{"compound": "amorphous In-Ga-O with In:Ga = 2:1", "system": "O atom (neighbours Ga at 1.84 Å (which has 4 O), In at 2.08 Å (5 O), In at 2.19 Å (5 O); 2.13 Å from the defect) at an O vacancy (charge +2; the missing O was bonded to 2 In and 1 Ga; nearest metals Ga at 2.0 Å, In at 2.3 Å, In at 2.6 Å, Ga at 2.9 Å and Ga at 3.7 Å), 1 eV smearing, energy calibration from the experimental ZnO peak position", "method": "LAK with a full core hole on r2SCAN geometries", "remark": "not checked against measurements; a learned potential made the glass", "absolute height of the 1st of 3 peaks in the oxygen K-edge absorption spectrum [Mb]": 0.90, "O K-edge XAS peak cross-section (peak 2 of 3) [Mb]": 0.71, "O K-edge XAS peak height (absolute cross section, 3rd of 3 peaks) [Mb]": 0.36}
{"compound": "amorphous In-Ga-Zn oxide (In:Ga:Zn = 1:3:2)", "system": "O atom (neighbours Ga at 1.82 Å (which has 4 O), Zn at 1.94 Å (5 O), Ga at 1.97 Å (5 O)), defect-free, quenched sample 5, 1 eV broadening, energy scale calibrated to ZnO's measured peak", "method": "r2SCAN with half a core hole", "remark": "not checked against measurements; a learned potential made the glass", "absolute height of the 1st of 3 peaks in the oxygen K-edge absorption spectrum [Mb]": 1.21, "O K-edge XAS peak cross-section (peak 2 of 3) [Mb]": 0.87, "O K-edge XAS peak height (absolute cross section, 3rd of 3 peaks) [Mb]": 0.56}
{"compound": "amorphous In-Zn-O with In:Zn = 2:1", "system": "O atom (neighbours Zn at 2.04 Å (which has 4 O), In at 2.14 Å (6 O), In at 2.17 Å (6 O), In at 2.21 Å (6 O)), undefected host, quenched structure no. 8, broadening width 1 eV, energies corrected to reproduce the experimental peak in ZnO", "method": "LAK with a full core hole on r2SCAN geometries", "remark": "not checked against measurements; a learned potential made the glass", "absolute height of the 1st of 3 peaks in the oxygen K-edge absorption spectrum [Mb]": 0.96, "O K-edge XAS peak cross-section (peak 2 of 3) [Mb]": 0.71, "O K-edge XAS peak height (absolute cross section, 3rd of 3 peaks) [Mb]": 0.84}
{"compound": "amorphous InGaZnO_x (In/Ga/Zn molar ratio 2/1/3)", "system": "O atom (neighbours Ga at 1.87 Å (which has 4 O), Ga at 1.92 Å (4 O), Zn at 2.00 Å (4 O); 1.8 Å from the defect) at an O vacancy (charge +2; the missing O was bonded to 1 In, 1 Ga and 2 Zn; nearest metals Zn at 2.2 Å, Ga at 2.3 Å, Zn at 2.4 Å, In at 2.6 Å and Zn at 3.4 Å), 1 eV smearing, energy calibration from the experimental ZnO peak position", "method": "r2SCAN with a full core hole", "remark": "not checked against measurements; a learned potential made the glass", "absolute height of the 1st of 2 peaks in the oxygen K-edge absorption spectrum [Mb]": 1.18, "O K-edge XAS peak cross-section (peak 2 of 2) [Mb]": 0.70}